First-principles data

| Compound | Space group | Case | Method | Remark | Result |
|---|---|---|---|---|---|
| bare Pt(111) | - | inhibitor layer of butanethiol (bound by BuSH → C4H9S* + ½ H2), 1.67 nm² cell | optB88-vdW//r2SCAN+rVV10 | r2SCAN+rVV10 missed its lab check on layers' densities and losses | saturation coverage (until sites run out or further molecules gain over 1.7 eV less than the first) 6.0 molecules per nm² |
| Si | Fd-3m | recoiling Si atom, bonded to 4 Si, 144-atom cell at 0 K, kicked along [-0.33 -0.95 -1], 49° from pointing at a bonded neighbour, on a line that passes 0.9 Å from the Si atom 3.7 Å ahead, one trajectory after a recoil of 11.9 eV | r2SCAN molecular dynamics | - | kinetic energy of the struck atom (at 37.17 fs) 3.15 eV; kinetic energy of the struck atom (at 57.37 fs) 1.27 eV; kinetic energy of the struck atom (at 85.28 fs) 0.23 eV |
| gas-phase dissociation SiCl2(OiPr)⁻ → SiCl(OiPr)⁻ + Cl | - | - | ωB97M-V//ωB97X-D3(BJ) | not checked against measurements | dissociation energy at 0 K 4.94 eV |
| amorphous indium gallium zinc oxide with an atomic ratio of In:Ga:Zn = 4:2:3 | - | Ga atom (bonded to 4 O; 3.49 Å from the defect) at interstitial H (charge +1; as a hydroxyl; nearest metals In at 2.6 Å, In at 2.7 Å, Zn at 2.9 Å, In at 3.2 Å and In at 3.3 Å) | r2SCAN | such values missed their lab check; a learned potential made the glass | quadrupole coupling C_Q of ⁷¹Ga 16.5 MHz; field-gradient asymmetry η 0.30 |
| amorphous indium gallium zinc oxide with an atomic ratio of In:Ga:Zn = 3:1:1 | - | O atom (bonded to 1 In, 1 Ga and 1 Zn at 1.82 to 2.10 Å), quenched structure 3, no defects | LAK on r2SCAN geometries | such values missed their lab check; a learned potential made the glass; the sign means little, as η is near 1 | quadrupole coupling C_Q of ¹⁷O -3.56 MHz |
| a-Al2O3 (7.2 OH/nm²) | - | MoO2Br2 adsorbed on a full inhibitor layer of acetylacetone (enol) (bound by Hacac + OH* → C5H7O2* + H2O; 3.6 per nm²), less one molecule per cell,, 1.11 nm² surface unit cell | transition-state theory on rev-vdW-DF2//r2SCAN+rVV10 | not checked against measurements; one patch of a glass that a learned potential made; the slab has a lower form; with estimated vibrations | Arrhenius activation energy of molecular desorption (400 °C) 0.76 eV; log10 of the rate constant of molecular desorption in s⁻¹ (250 °C) 10.6; log10 of the rate constant of molecular desorption in s⁻¹ (400 °C) 12.3 |
| vacancy-compensated Ba-doped Pca2₁ Hf0.5Zr0.5O2, Ba on 3.12% of cation sites and vacancies on 1.56% of O sites | - | biaxially strained (+2%) (111) film, one Zr16Hf15BaO63 special quasi-random supercell, monodomain state, direction 1 the long axis and direction 3 the polar axis, with P measured from fluorite | r2SCAN+rVV10 | not checked against measurements | piezoelectric constant d33,f of a clamped film (along its normal) -1.75 pm/V |
| formation of Ta(NH2)(HF)F* from Ta(NH3)F2* on the N-terminated (10-11) facet of ε-phase TaN | - | - | optB88-vdW//rev-vdW-DF2 | the same calculation in rev-vdW-DF2 missed its lab check; only an estimate, as no saddle converged; further bonds break past the saddle | activation barrier from the adsorbed reactant 2.25 eV |